{"compound": "reaction Mo(C6H6)(CO)3(g) + 3/2 (CH3)2NNH2(g) → Mo(s) + C6H6(g) + 3/2 HN(CH3)2(g) + 3/2 CO2(g) + 3/2 HCN(g)", "method": "CCSD(T) with measured sublimation enthalpies", "enthalpy of reaction at 298 K [eV]": -1.35}
{"compound": "cyclo-CH(SiI2)CHCHCHCH_ads at the Si/Ti-terminated Ti5Si3(0001) surface", "method": "optB88-vdW//rev-vdW-DF2", "remark": "the same calculation in rev-vdW-DF2 missed its lab check; the surface itself rearranges; its magnetic state may differ from rev-vdW-DF2's; the program warned about an electronic state", "reaction energy of formation from gaseous HI, SiH4, CH4 and H2 [eV]": 1.25}
{"compound": "tetragonal TlCu6S4", "space_group": "I4/mmm", "system": "r2SCAN structure", "method": "r2SCAN + Boltzmann transport with a constant relaxation time", "remark": "this method missed its lab check on Hall coefficients for a constant mean free path; so anisotropic that a polycrystal's value can lie far from the mean", "ordinary Hall coefficient for B ∥ a and ω_cτ ≪ 1 at 295 K (R_H < 0 for electrons) [×10⁻¹⁰ m³/C]": 2.77, "normal Hall coefficient at 295 K in a weak magnetic field parallel to c (negative for n-type conduction) [×10⁻¹⁰ m³/C]": 4.99, "low-field ordinary Hall constant at 295 K, averaged over field directions (positive if hole-like) [×10⁻¹⁰ m³/C]": 3.51}
{"compound": "OH-covered SiO2 (101) surface (α-cristobalite model) with 4.9 (Si-O)3Si-OH groups per nm²", "system": "etch step (*NH)(*O)2SiF + H(g) → (*O)2SiHF + *NH• (H• breaking the Si-N back bond, from the Si side; NH in place of one of the site's O neighbours), 1.63 nm² cell", "method": "ωB97M-V//r2SCAN+rVV10", "remark": "not checked against measurements; the product is barely a minimum", "energy change from the separated reactants to the product [eV]": 1.68}
{"compound": "reaction AlCpCl* → Al(Cp)* + Cl* on Al/Co-terminated CoAl(110)", "method": "rev-vdW-DF2", "remark": "this method puts whole depositions too far uphill", "surface reaction energy ΔE, each adsorbate in its own cell [eV]": 0.34}
{"compound": "gas-phase silylation MoH2Cp2 + SiH4 → MoH(SiH3)Cp2 + H2", "method": "transition-state theory with Eckart tunneling on PW6B95-D3(BJ)//ωB97X-D3(BJ)", "remark": "not checked against measurements", "log₁₀ of the rate coefficient in cm³ molecule⁻¹ s⁻¹ at 100 °C in the high-pressure limit": -39.8, "log₁₀ of the rate coefficient in cm³ molecule⁻¹ s⁻¹ at 200 °C in the high-pressure limit": -34.3, "log₁₀ of the rate coefficient in cm³ molecule⁻¹ s⁻¹ at 300 °C in the high-pressure limit": -30.7, "log₁₀ of the rate coefficient in cm³ molecule⁻¹ s⁻¹ at 400 °C in the high-pressure limit": -28.2}
{"compound": "F-43m InAs host with silicon incorporated at 3.12% of the indium lattice positions (5.6×10²⁰ cm⁻³)", "system": "periodic array of neutral dopants, at the undoped r2SCAN+rVV10 lattice, no spin-orbit coupling", "method": "HSE06 on r2SCAN geometries", "remark": "this method missed its lab check", "computed electron-induced band gap change in the pristine host (jellium model, equal carrier density) [eV]": -0.036}
{"compound": "an isolated pair of neutral Ne and Os atoms", "system": "lowest electronic state found, classical scattering by the repulsive part of the potential, by centre-of-mass energy", "method": "scalar-relativistic LDA", "remark": "not checked against measurements", "momentum-transfer cross section at 100 eV [Å²]": 3.28, "momentum-transfer cross section at 300 eV [Å²]": 1.99, "momentum-transfer cross section at 1000 eV [Å²]": 1.05, "momentum-transfer cross section at 3000 eV [Å²]": 0.525}
{"compound": "hexagonal GeO2", "system": "N-on-O substitution, charge 0, spin 1/2, about C1 symmetry, nucleus: N with 2 Ge at 1.82 to 1.83 Å, part of the defect and with the most spin", "method": "r2SCAN on HSE06 geometries", "remark": "the sign means little, as η is near 1", "¹⁴N nuclear quadrupole coupling constant [MHz]": 4.30}
{"compound": "gas-phase dissociative electron attachment e⁻ + HfCl3(NMe2) → HfCl2(NMe2) + Cl⁻", "method": "CCSD(T)//ωB97X-D3(BJ)", "remark": "not checked against measurements", "thermodynamic threshold energy at 0 K [eV]": 1.75}
{"compound": "cubic Ni3Si", "space_group": "Pm-3m", "system": "interstitial H atom, most stable site, H next to 6 Ni", "method": "r²SCAN", "d_min(H-Ni) [Å]": 1.76, "d(H–nearest ideal Ni site) [Å]": 1.73}
{"compound": "hexagonal TaSi2", "space_group": "P6_222", "system": "antisite mixing between the sublattices, long-range order parameter 0.90, where 1 is ordered and 0 random", "method": "GGA-PBEsol", "Fermi-level DOS per atom [states/(eV atom)]": 0.36, "energy per atom relative to the perfect crystal [eV/atom]": 0.124}